{"formula": "DyCo₆Ge₆", "sg": "#191", "xc": "r2SCAN meta-GGA", "mass per unit volume [g cm⁻³]": 9.14}
{"formula": "Sr₂MgIn₇", "sg": "#115", "xc": "r2SCAN meta-GGA", "mass per unit volume [g cm⁻³]": 5.85}
{"formula": "SrIrPdIn₂", "sg": "#129", "xc": "r2SCAN meta-GGA", "remark": "elastically unstable", "mass per unit volume [g cm⁻³]": 8.92}
{"formula": "Ba₂PtZn₃Ga₄", "sg": "#115", "xc": "r2SCAN meta-GGA", "mass per unit volume [g cm⁻³]": 7.20}
{"formula": "InSn₂", "sg": "#139", "xc": "r2SCAN meta-GGA", "remark": "elastically unstable", "mass per unit volume [g cm⁻³]": 7.21}
{"formula": "SnGe₂Te₂Se", "sg": "#36", "xc": "r2SCAN+rVV10", "remark": "elastically unstable", "mass per unit volume [g cm⁻³]": 4.93}
{"formula": "SrLaCuRuO₆", "sg": "#7", "xc": "r2SCAN meta-GGA", "remark": "elastically unstable", "mass per unit volume [g cm⁻³]": 6.59}
{"formula": "RbPb₂P₅O₁₅", "sg": "#7", "xc": "r2SCAN meta-GGA", "mass per unit volume [g cm⁻³]": 4.51}
{"formula": "TiNb₂", "sg": "#12", "xc": "r2SCAN meta-GGA", "remark": "elastically unstable", "mass per unit volume [g cm⁻³]": 7.31}
{"formula": "tridymite-type AlPO₄", "sg": "#186", "xc": "r2SCAN meta-GGA", "mass per unit volume [g cm⁻³]": 1.93, "expt.": "AlPO4 (berlinite, P3121): density 2.616 g/cm³ (X-ray cell)"}
{"formula": "PbGa₂Br₈", "sg": "#12", "xc": "r2SCAN+rVV10", "mass per unit volume [g cm⁻³]": 4.37}
{"formula": "Ba₂Ag₂CoO₂Se₂", "sg": "#139", "xc": "r2SCAN meta-GGA", "mass per unit volume [g cm⁻³]": 6.84}
{"formula": "MnPt4Zn5", "sg": "Pmma", "xc": "r2SCAN meta-GGA", "remark": "elastically unstable", "mass per unit volume [g cm⁻³]": 13.6}
{"formula": "NiRu₂Pt₂", "sg": "#139", "xc": "r2SCAN meta-GGA", "mass per unit volume [g cm⁻³]": 15.8}
{"formula": "Cs2Cu3ZrF12", "sg": "P21/m", "xc": "r2SCAN meta-GGA", "mass per unit volume [g cm⁻³]": 4.54}
{"formula": "LaSbO₃", "sg": "#11", "xc": "r2SCAN+rVV10", "mass per unit volume [g cm⁻³]": 6.58}
{"formula": "BaFeN₃", "sg": "#63", "xc": "r2SCAN meta-GGA", "remark": "elastically unstable", "mass per unit volume [g cm⁻³]": 5.15}
{"formula": "La₂PdS₃", "sg": "#15", "xc": "r2SCAN+rVV10", "remark": "elastically unstable", "mass per unit volume [g cm⁻³]": 5.29}
{"formula": "ScZrNiCu", "sg": "#38", "xc": "r2SCAN meta-GGA", "remark": "elastically unstable", "mass per unit volume [g cm⁻³]": 6.34}
{"formula": "Ba₂Cu₃AuSb₄", "sg": "#115", "xc": "r2SCAN meta-GGA", "mass per unit volume [g cm⁻³]": 7.82}
{"formula": "Pb₈Zr₅Ti₃O₂₄", "sg": "#6", "xc": "r2SCAN meta-GGA", "mass per unit volume [g cm⁻³]": 7.85}
{"formula": "Cs₃Ge₂Br₇", "sg": "#139", "xc": "r2SCAN+rVV10", "mass per unit volume [g cm⁻³]": 4.25}
{"formula": "Zr₄NiAg", "sg": "#124", "xc": "r2SCAN meta-GGA", "remark": "elastically unstable", "mass per unit volume [g cm⁻³]": 7.41}
{"formula": "NiTiMoO₆", "sg": "#102", "xc": "r2SCAN+U", "mass per unit volume [g cm⁻³]": 5.19}